NaBiS2 in P4/mmm was studied in PET-OMAD-S (machine-learned potential), where its structural energy difference relative to the R3̄m form equals 87.28 meV atom⁻¹. CrFe₃ in P4/mmm was studied in PET-OMat-S (machine-learned potential), where its structural energy difference relative to the R3̄m form equals -0.73 meV atom⁻¹. Ba₂AuN in Cmcm was studied in r²SCAN, where its structural energy difference relative to the R3̄m form equals 7.30 meV atom⁻¹. Within PET-MAD-S 1.6 (machine-learned potential), HfSTe in P2/m (remark: doubtful: it includes the strain energy of another functional's geometry) is found to have a structural energy difference relative to the R3̄m form of -11.51 meV atom⁻¹.